First-principles data

RbSrPS4 in P21/m
functional: r²SCAN with spin–orbit coupling
VB spin splitting: 0.00 meV
linear-in-k valence-band spin-splitting parameter: 0.00 eV Å
spin splitting of the conduction band: 0.00 meV
spin-splitting coefficient α_CB: 0.00 eV Å

monoclinic NaLiGaI3 in P21/m, monoclinic
functional: r²SCAN+rVV10
E_form: -1.0 eV per atom

CsLiTiSe3 in Cmcm
functional: r²SCAN+rVV10
formation energy relative to the convex hull: 26 meV atom⁻¹
cohesive energy (E_coh): 4.00 eV per atom
calculated density: 4.37 g cm⁻³

triclinic CsBiCl14 in P1, triclinic
functional: r²SCAN+rVV10
mean net atomic charge of Cs from Bader analysis: 0.90 e
mean net atomic charge of Bi from Bader analysis: 1.72 e
mean net atomic charge of Cl from Bader analysis: -0.19 e

monoclinic La4Ir2Sn3Ge2 in C2/m, monoclinic
functional: r²SCAN
elastic shear modulus: 28.8 GPa
E: 76.6 GPa
Poisson's ratio (μ): 0.33
calculated density: 8.46 g cm⁻³
B: 72.9 GPa
universal anisotropy index (5G_V/G_R + K_V/K_R − 6): 1.7

Sc2PtGe in P21/m
functional: r²SCAN
atomic volume: 19 A^3/atom

orthorhombic Ba5Al2As6 in Pbam, orthorhombic
functional: r²SCAN+rVV10
minimum Al–As interatomic distance: 2.49 Å
As–As nearest-neighbor distance: 2.52 Å
minimum Ba–As interatomic distance: 3.24 Å

orthorhombic ScNi6Cu6 in Immm, orthorhombic
functional: r²SCAN
L*: 81
CIELAB red-green coordinate a*: 3
b* value: 0.00
chroma C*: 3

YbFe2Ge2 in I4/mmm
functional: r²SCAN
germanium 4s occupation number per atom: 1.3
centroid of the occupied Ge 4s PDOS (E_F = 0): -9.27 eV
germanium 4p occupation number per atom: 3.1
centroid of the occupied Ge 4p PDOS (E_F = 0): -3.25 eV

tetragonal Ca2Rh4AlSi3 in P-4m2, tetragonal
functional: r²SCAN
Im ε_inter at ħω = 3 eV: 9.9
Im ε_inter at ħω = 5 eV: 5.1

hexagonal Zr3Rh2AuAl3 in P-62m, hexagonal
functional: r²SCAN
Im ε_inter at ħω = 3 eV: 15
Im ε_inter at ħω = 5 eV: 9.2

cubic Th6Mn23 in Fm-3m, cubic
functional: r²SCAN
average Bader volume per Th atom: 26.0 Å3
average Bader volume per Mn atom: 16.3 Å3

C8H5BrN2S in P-1
functional: r²SCAN+rVV10
hole effective mass along a direction 5° from [1−1−1]: 1.4 m0
hole effective mass along a direction 16° from [110]: 5.3 m0
hole effective mass along a direction 18° from [1−11]: 15 m0

TlSi3As3 in Pbam
functional: r²SCAN+rVV10
calculated band gap: 0.5 eV

monoclinic Ce2PuHf3N6 in C2/m, monoclinic
functional: r²SCAN
bare plasma frequency ω_pl: 1.67 eV
square root of the mean-square Fermi velocity: 1.56 ×10⁵ m/s
resistivity–mean free path product (ρλ): 30.9 ×10⁻¹⁶ Ω m²
plasma frequency along the direction where it is lowest: 1.30 eV
maximum plasma frequency: 1.91 eV
ρλ product along the best axis: 23.5 ×10⁻¹⁶ Ω m²

orthorhombic Ca3AlN3 in Cmcm, orthorhombic
functional: r²SCAN
minimum Al–N interatomic distance: 1.83 Å
minimum Ca–N interatomic distance: 2.32 Å

BaAg2SiF8 in P2/m
functional: r²SCAN
m*_DOS (electrons): 0.60 m0
effective density of states in the conduction band at 300 K: 1.2e+19 per cm³
splitting between the lowest and second-lowest conduction bands: 2.35 eV
hole effective mass m_p*: 11 m0
m_h* (DOS): 11 m0
hole effective density of states (Nv) at 300 K: 9.7e+20 per cm³

trigonal Co3Be2Ge in P-3m1, trigonal
functional: r²SCAN
density of states at the Fermi level: 0.25 per eV per atom

tetragonal La4Mg3Co in P4/mmm, tetragonal
functional: r²SCAN
Fermi-level DOS projected onto La 5d orbitals (per eV per La atom): 1.06
Fermi-level DOS projected onto La 4f orbitals (per eV per La atom): 0.092
Fermi-level DOS projected onto Co 3d orbitals (per eV per Co atom): 0.24

tetragonal Ba5SnI4 in I4/m, tetragonal
functional: r²SCAN+rVV10
unscreened Drude ħω_p: 2.82 eV
lowest principal unscreened plasma frequency: 2.65 eV
lowest bulk plasmon energy: 10.14 eV
solar absorptance of an opaque sample: 69 %
luminous transmittance T_lum for a 10 nm thin film: 66 %
spectral width of the hyperbolic regime: 0.00 eV

hexagonal NiRhP in P-62m, hexagonal
functional: r²SCAN
volume-normalised absorption cross-section of a small spherical particle in water over 400–700 nm: 14 μm²/μm³
volume-normalised absorption cross-section of a small spherical particle in water over 700–1350 nm: 3.9 μm²/μm³

orthorhombic SrAu5Si2 in Immm, orthorhombic
functional: r²SCAN
spectral width of the hyperbolic regime: 0.00 eV
average interband contribution to Im(ε) in the 800–2500 nm range: 30

orthorhombic Cs2Cd3SiAs4 in C222, orthorhombic
functional: r²SCAN+rVV10 shifted to the HSE06 gap
refractive index for 589 nm light polarised parallel to the a-axis: 4.01
RI at 589 nm (along b): 3.06
c-axis refractive index at 589 nm: 3.95

triclinic potassium europium double molybdate in P-1, triclinic
functional: r²SCAN
hole effective mass at 3° from the a axis: 4.6 m0
hole effective mass at 8° from the normal to the ac plane: 14 m0
m_h at 4° to the (001) plane normal: 36 m0